Computed values

We ran mBEEF on Mg3Y3Pt2Al (P-62m) (remark: doubtful: it includes the strain energy of another functional's geometry) and found that its formation energy is -0.8 eV per atom.
We ran PBEsol on Fe5AlSi4 (P4/mmm) and found that its formation energy is -0.6 eV per atom.
When Hg2ZnTe3 (P3m1) is calculated with OFR2 (remark: doubtful: it includes the strain energy of another functional's geometry), the formation energy is -0.2 eV per atom.
We ran LDA on MgCd5Y3Ag3 (Imm2) (remark: doubtful: it includes the strain energy of another functional's geometry) and found that its formation energy is -0.3 eV per atom.
When Sc3AlAs4S16 (I-4) is calculated with PET-OMat-S (machine-learned potential), the formation energy is -0.6 eV per atom.
We ran optB86b-vdW on Sc2AsS (R-3m) (remark: doubtful: it includes the strain energy of another functional's geometry) and found that its formation energy is -1.8 eV per atom.
When Al5P2As2Sb (Cm) is calculated with BEEF-vdW (remark: doubtful: it includes the strain energy of another functional's geometry), the formation energy is -0.4 eV per atom.
We ran PBEsol on Co4Ni2Al9 (R3) and found that its formation energy is -0.5 eV per atom.
We ran PET-OMAD-S (machine-learned potential) on Li3SbS4 (Pmn21) and found that its formation energy is -0.9 eV per atom.
When ScTa2Ru (Immm) is calculated with PET-OMat-S (machine-learned potential), the formation energy is -0.2 eV per atom.
When Ba3NiRu2Ir3Sb4As2 (C2) is calculated with BEEF-vdW (remark: doubtful: it includes the strain energy of another functional's geometry), the formation energy is -0.5 eV per atom.
When Ti8MoWRh6 (I4/mmm) is calculated with r2SCAN, the formation energy is -0.7 eV per atom.